Calculations on Zn4TcZr (F-43m, #216) with DFT-r2SCAN yield a shear modulus of 93 GPa and a Young's modulus of 233 GPa.
Calculations on the (211) face of ZrZnN2 (I41/amd, #141) with DFT-r2SCAN yield a surface energy of 1.34 J/m².
Measurements on CdTe (P63mc) find a density of 5.9 g/cm³ (wurtzite, 300 K). Measurements on CdTe (F-43m) find a cohesive energy of 99 kcal/mol. Calculations on hexagonal cadmium telluride with DFT-r2SCAN yield a density of 5.65 g/cm³, an energy above competing phases of -331 meV/atom and a cohesive energy of 2.24 eV/atom.
Calculations on TiBa4Li4B30 (P4/m, #83) with DFT-r2SCAN yield a largest atomic moment of 0.78 μB, a magnetisation of 0.00 T, a size of the spin polarisation at Fermi level of 0.00 % and a lead of parallel spins over the best other order of -20.2 meV per magnetic atom.
Calculations on MnTaLiH6 (F-43m, #216) (double counting: fixed, bands: pbesol, kelvin: 600) with PBEsol+DMFT at 600 K with a fixed double counting yield a magnetic ions' share of the states at the poorer edge of the gap by DMFT, taken as 0 if there is no gap or a wide band sets it of 0.00 %.
Calculations on Be2PN3 (Cmc21, #36) with DFT-HSE06 yield an energy of formation of -1.10 eV per atom.
Calculations on MnCr3KH12 (P1, #1) with DFT-r2SCAN yield a shear modulus of 27 GPa and a Young's modulus of 63 GPa.
In experiments on SiO2 (alpha, P3121), the formation enthalpy is -910.94 kJ/mol (298 K). With DFT-r2SCAN, we obtain for silicon dioxide (SiO2) (Pbca, #61) an energy of formation of -2.82 eV per atom.
With r2SCAN+U, we obtain for AlMnBO5 (P4/nmm, #129) a density of 3.47 g/cm³ and an energy above competing phases of 296 meV/atom.
Calculations on MgZr(BO3)2 (C2/c) with DFT-HSE06 yield a theoretical least direct gap of 5.69 eV.
With DFT-r2SCAN, we obtain for the (111) face of cubic sodium tetraselenophosphate (I-43m, #217) a surface energy of 0.42 J/m².
Calculations on NiFe2 (I4/mmm, #139) with DFT-PBEsol yield a density of 8.70 g/cm³, an energy above competing phases of 55 meV/atom and a states at Fermi level of 0.76 per eV per atom.
Calculations on MoMn3N4 (R-3m, #166) with DFT-r2SCAN yield a net moment of 0.00 μB per atom.
With DFT-r2SCAN, we obtain for the (021) surface of Li5MgNi2ScIrO10 (C2) a surface energy of 1.20 J/m².
With DFT-r2SCAN, we obtain for RuNa2F6 (P42/mnm, #136) a spin polarisation of a current along its best direction of 0.00 %, a largest altermagnetic splitting of 0.00 eV, a mean altermagnetic splitting of 0.000 eV and a lead of the best altermagnetic order over the best other of -0.3 meV per magnetic atom.
With DFT-r2SCAN, we obtain for Mn4Rh2AlGe (I4mm) a largest atomic moment of 3.76 μB, a magnetisation of 0.19 T, a size of the spin polarisation at Fermi level of 8 % and a lead of parallel spins over the best other order of -103 meV per magnetic atom.
With DFT-HSE06, we obtain for InTlRb2O4 (I-4, #82) a theoretical band gap of 2.34 eV.
With r2SCAN+rVV10, we obtain for ZnNiP (Pnma, #62) a net moment of 0.00 μB per atom.
Calculations on ScFeNiZnO5 (P3m1, #156) with r2SCAN+U yield a volume of 11.1 Å³ per atom.
Calculations on the (10-14) surface of BeMoN2 (R3m) with DFT-r2SCAN (remark: may be polar) yield a surface energy of 2.66 J/m².
With DFT-r2SCAN, we obtain for YSr2F7 (I4, #79) an energy of formation of -4.36 eV per atom.
Calculations on FeCuY2O5 (Pmn21, #31) with r2SCAN+U yield a gain of a spin spiral over the lowest collinear order of 4.3 meV per magnetic atom, a twist of the spin spiral of 267 ° per nm, a period of the spin spiral of 13 Å and an angle from collinear of the spiral's nearest spins that turn of 86 °.
With r2SCAN+rVV10, we obtain for LaGeNbSe5 (P1) a largest atomic moment of 0.53 μB, a magnetisation of 0.00 T, a size of the spin polarisation at Fermi level of 0.00 % and a lead of parallel spins over the best other order of -6 meV per magnetic atom.
Calculations on Mg2SrSb2 (P-3m1, #164) with AFQMC on cohesion (against r2SCAN) yield a correction by AFQMC to the cohesive energy of 0.03 eV per atom.